With PBEsol on HSE06 geometries, we obtain for iron on the aluminum site in wurtzite aluminum nitride (P63mc) (charge +1, spin 2, about C3v symmetry, nucleus: Al with 4 N at 1.89 to 1.90 Å, 4.36 Å from the atom with the most spin, mean of 3 alike) a quadrupole coupling eQVzz/h of ²⁷Al of 1.91 MHz and a net spin on the atom (in its Voronoi cell) of 0.000 electrons.

With r2SCAN on HSE06 geometries, we obtain for interstitial platinum in α-alumina (R-3c) (charge +1, spin 1/2, about C1 symmetry, nucleus: Al with 4 O at 1.75 to 1.95 Å and 1 Pt at 2.19 Å, 2.19 Å from the atom with the most spin) a quadrupole coupling eQVzz/h of ²⁷Al of -13.4 MHz and a net spin on the atom (in its Voronoi cell) of -0.016 electrons.